Calculated properties

Crystal  Space group  System  Method  Remark  Result
diffusion of the pair of substitutional W and a vacancy on Al sites along the Σ5 (310)[001] symmetric tilt grain boundary in CsCl-type IrAl  -  -  RPBE  not checked against measurements; not relaxed in its magnetic state  migration barrier (along [001]) 2.23 eV; migration barrier in the easiest direction minus the bulk's -1.37 eV; migration barrier in the easiest direction minus the bulk's, plus the segregation energy -2.66 eV
MoN  Pnma, no. 62  Pt diffusion by exchange with a vacancy, on Mo's site, paired with a vacancy of Mo, axes b < c < a  DFT (r2SCAN)  not checked against measurements; the perfect host can distort, which makes this less sure; a structure wasn't relaxed in its final electronic state; activation energies built on it missed their lab check  migration barrier (along [010]) 2.88 eV; upper bound on the migration barrier (within the (100) plane) 3.26 eV; upper bound on the migration barrier (in all three dimensions) 3.36 eV
diffusion of the pair of substitutional Sb and a vacancy on Si sites in bulk fluorite CoSi2  -  -  DFT (PBEsol)  not checked against measurements  migration barrier 1.63 eV
diffusion of the pair of substitutional B and a vacancy on Si sites along the Σ11 (113)[1-10] symmetric tilt grain boundary in fluorite NiSi2  -  -  RPBE  not checked against measurements  migration barrier (along [1-10]) 1.16 eV; migration barrier (along [33-2]) 2.51 eV
diffusion of the pair of substitutional Si and a vacancy on Ni sites along the Σ5 (310)[001] symmetric tilt grain boundary in CsCl-type NiAl  -  -  DFT (PBEsol)  not checked against measurements; a path might leave an antisite behind; a lower path may exist  migration barrier (along [1-30]) 3.42 eV
diffusion of the pair of substitutional Ru and a vacancy on Ni sites along the (110) twin boundary in MnP-type NiSi  -  -  RPBE  not checked against measurements  migration barrier (along [001]) 2.18 eV; migration barrier (along [1-10]) 2.18 eV; migration barrier in the easiest direction minus the bulk's -0.46 eV; migration barrier in the easiest direction minus the bulk's, plus the segregation energy -0.95 eV
Mo3Si  Pm-3n  Rh migration by the vacancy mechanism, on Mo's site, paired with a vacancy of Mo  optB86b-vdW on r2SCAN geometries  not checked against measurements; an upper bound; activation energies built on it missed their lab check  migration barrier (along [010]) 2.81 eV; upper bound on the migration barrier (in all three dimensions) 2.92 eV; top of the highest hop in which the guest moves (above the lowest guest-vacancy pair) 1.91 eV
CaF2  Fm-3m  Si migration by the interstitial mechanism, path: the lowest for long-range travel, charge 0  hybrid DFT (HSE06)  not checked against measurements  migration barrier 0.41 eV
hexagonal La2O3  -  interstitial Pt (Pt(i)) diffusion, path: the lowest for long-range travel within one plane, charge +2  DFT (r2SCAN)  not checked against measurements  migration barrier 1.89 eV
diffusion of the N self-interstitial along the Σ9 (221)[1-10] symmetric tilt grain boundary in rock-salt TiN  -  -  RPBE  not checked against measurements  migration barrier (along [1-10]) 2.57 eV; migration barrier (along [11-4]) 2.94 eV; migration barrier in the easiest direction minus the bulk's 1.90 eV; migration barrier in the easiest direction minus the bulk's, plus the segregation energy -2.87 eV
TiRu  Pm-3m, no. 221  La diffusion by exchange with a vacancy, starting from La on Ru's site and a vacancy of Ru, whose lowest pair has La moved to Ti's site  RPBE on r2SCAN geometries  not checked against measurements; a structure wasn't relaxed in its final electronic state; an upper bound; activation energies built on it missed their lab check  migration barrier (in all three dimensions) 4.25 eV; top of the highest hop in which the guest moves (above the lowest guest-vacancy pair) 2.52 eV
IrO2  P42/mnm, no. 136  interstitial Mn (Mn(i)) diffusion  DFT (r2SCAN)  not checked against measurements  migration barrier (along [001]) 0.19 eV; migration barrier (in all three dimensions) 1.96 eV; solution energy at the highest saddle (against bulk Mn) 1.04 eV
diffusion of the interstitial F along the coincidence interface of Al3Sc(111) with Ta-terminated WC-type TaN(0001)  -  matched at 1:4 surface cells, rotated by 0°, TaN strained by -1.6% and -1.6%  DFT (r2SCAN)  this method missed its lab check; an idealized interface  migration barrier (along [10-1]) 0.56 eV; migration barrier (along [-12-1]) 0.56 eV; migration barrier in the easiest direction minus the bulk's -0.03 eV; migration barrier in the easiest direction minus the bulk's, plus the segregation energy -0.31 eV
NbB2  P6/mmm  Sc migration by the vacancy mechanism, on Nb's site, paired with a vacancy of Nb  RPBE on r2SCAN geometries  not checked against measurements; activation energies built on it missed their lab check  migration barrier (within the (001) plane) 6.01 eV; upper bound on the migration barrier (in all three dimensions) 8.36 eV; top of the highest hop in which the guest moves (above the lowest guest-vacancy pair) 5.09 eV
diffusion of the interstitial N along the coincidence interface of Al3Sc(111) with O-terminated α-quartz SiO2(0001)  -  matched at 3:4 surface cells, rotated by 30°, SiO2 strained by 1.7% and 1.7%  RPBE  the same calculation in r2SCAN missed its lab check; an idealized interface; a lower structure may exist  migration barrier (along [10-1]) 1.58 eV; migration barrier (along [-12-1]) 1.58 eV; migration barrier in the easiest direction minus the bulk's 0.67 eV; migration barrier in the easiest direction minus the bulk's, plus the segregation energy -1.02 eV
zinc-blende InP  -  interstitial Au (Au(i)) diffusion, path: the lowest for long-range travel, charge +1  DFT (r2SCAN)  -  migration barrier 0.67 eV
TiSi2  Cmcm, no. 63  interstitial Ge (Ge(i)) diffusion, axes a < c < b  RPBE on r2SCAN geometries  not checked against measurements  migration barrier (along [001]) 1.29 eV; migration barrier (within the (010) plane) 1.65 eV; migration barrier (in all three dimensions) 1.74 eV; solution energy at the highest saddle (against bulk Ge) 5.80 eV; energy of the true interstitial above the lowest form, where it takes a host atom's site 1.18 eV; migration barrier as a true interstitial, never resting on a host atom's site 0.81 eV
diffusion of the interstitial B along the Σ9 (221)[1-10] symmetric tilt grain boundary in CsCl-type RuAl  -  -  RPBE  not checked against measurements; some host atoms leave their sites in the lowest form  migration barrier (along [1-10]) 1.77 eV; migration barrier (along [11-4]) 2.28 eV; migration barrier in the easiest direction minus the bulk's 0.47 eV; migration barrier in the easiest direction minus the bulk's, plus the segregation energy -1.10 eV
cubic ZnS  -  interstitial Ru (Ru(i)) diffusion, path: the lowest for long-range travel, charge 0  hybrid DFT (HSE06)  not checked against measurements  migration barrier 0.62 eV; migration volume (positive if pressure raises the barrier) 9.0 Å³; slope of the migration barrier with tensile biaxial strain in the (001) plane (minimum over orientations) -47 meV/%; slope of the migration barrier with tensile biaxial strain in the (001) plane (maximum over orientations) -10 meV/%; slope of the migration barrier with tensile strain under uniaxial stress along [110] (minimum over orientations) -47 meV/%; slope of the migration barrier with tensile strain under uniaxial stress along [110] (maximum over orientations) 8 meV/%
Al3Ru2  I4/mmm, no. 139  Sb diffusion by exchange with a vacancy, starting from Sb on Ru's site and a vacancy of Ru, whose lowest pair has Sb moved to Al's site  RPBE on r2SCAN geometries  not checked against measurements; an upper bound; activation energies built on it missed their lab check  migration barrier (within the (001) plane) 3.58 eV; top of the highest hop in which the guest moves (above the lowest guest-vacancy pair) 2.55 eV
AlSc  Pm-3m, no. 221  Ca diffusion by exchange with a vacancy, starting from Ca on Al's site and a vacancy of Al, whose lowest pair has Ca moved to Sc's site  optB86b-vdW on r2SCAN geometries  not checked against measurements; the whole cell distorts, so it may depend on the cell's size; an upper bound; activation energies built on it missed their lab check  migration barrier (in all three dimensions) 2.82 eV; top of the highest hop in which the guest moves (above the lowest guest-vacancy pair) 0.64 eV
Ti2AlN  P63/mmc  Zn migration by the interstitial mechanism  optB86b-vdW on r2SCAN geometries  not checked against measurements  migration barrier (within the (001) plane) 0.34 eV; upper bound on the migration barrier (in all three dimensions) 6.64 eV; solution energy at the highest saddle (against bulk Zn) 1.94 eV
diffusion of the pair of substitutional B and a vacancy on Si sites along the (211) twin boundary in C11b WSi2  -  -  DFT (r2SCAN)  not checked against measurements  migration barrier (along [1-20]) 1.75 eV; migration barrier (along [21-5]) 1.75 eV; migration barrier in the easiest direction minus the bulk's 1.05 eV
TaTiN2  I41/amd, no. 141  interstitial Na (Na(i)) diffusion, an ordered alloy  RPBE on r2SCAN geometries  not checked against measurements  migration barrier (along [100]) 1.05 eV; migration barrier (in all three dimensions) 1.16 eV; solution energy at the highest saddle (against bulk Na) 9.39 eV; energy of the true interstitial above the lowest form, where it takes a host atom's site 0.45 eV; migration barrier as a true interstitial, never resting on a host atom's site 0.68 eV
Ti5Si3  P63/mcm, no. 193  Ge diffusion by exchange with a vacancy, starting from Ge on Ti's site and a vacancy of Ti, whose lowest pair has Ge moved to Si's site  RPBE on r2SCAN geometries  not checked against measurements; an upper bound; activation energies built on it missed their lab check  migration barrier (along [001]) 2.22 eV; upper bound on the migration barrier (in all three dimensions) 2.50 eV
TaN  P-62m, no. 189  Ni diffusion by exchange with a vacancy, on Ta's site, paired with a vacancy of Ta  HSE06 on r2SCAN geometries  not checked against measurements; a hybrid on so coarse a k-mesh is unreliable in a metal; activation energies built on it missed their lab check  migration barrier (along [001]) 3.61 eV
Hf  P63/mmc  Pd migration by the vacancy mechanism, on Hf's site, paired with a vacancy of Hf  PBEsol on r2SCAN geometries  not checked against measurements  migration barrier (within the (001) plane) 0.77 eV; upper bound on the migration barrier (in all three dimensions) 0.85 eV; top of the highest hop in which the guest moves (above the lowest guest-vacancy pair) 0.77 eV; solute-vacancy binding energy (positive if they attract) 0.06 eV
bcc Ta  -  diffusion of the Zr(Ta)-V(Ta) complex, path: the lowest for long-range travel  DFT (r2SCAN)  -  migration barrier 0.88 eV
Nb4N3  I4/mmm  Au migration by the interstitial mechanism  optB86b-vdW on r2SCAN geometries  not checked against measurements  migration barrier (within the (001) plane) 3.55 eV; upper bound on the migration barrier (in all three dimensions) 4.25 eV; solution energy at the highest saddle (against bulk Au) 8.51 eV
NbN  P-6m2  Ir migration by the vacancy mechanism, on N's site, paired with a vacancy of N  RPBE on r2SCAN geometries  not checked against measurements; activation energies built on it missed their lab check  migration barrier (within the (001) plane) 3.14 eV; upper bound on the migration barrier (in all three dimensions) 3.74 eV; top of the highest hop in which the guest moves (above the lowest guest-vacancy pair) 3.14 eV
cuprite Cu2O  -  interstitial Ca (Ca(i)) diffusion, path: the lowest for long-range travel, charge +2  DFT (r2SCAN)  not checked against measurements  migration barrier 0.26 eV
Ag  Fm-3m, no. 225  Os diffusion by exchange with a vacancy, on Ag's site, paired with a vacancy of Ag  optB86b-vdW on r2SCAN geometries  not checked against measurements  migration barrier (in all three dimensions) 1.58 eV; top of the highest hop in which the guest moves (above the lowest guest-vacancy pair) 1.58 eV; solute-vacancy binding energy (positive if they attract) 0.03 eV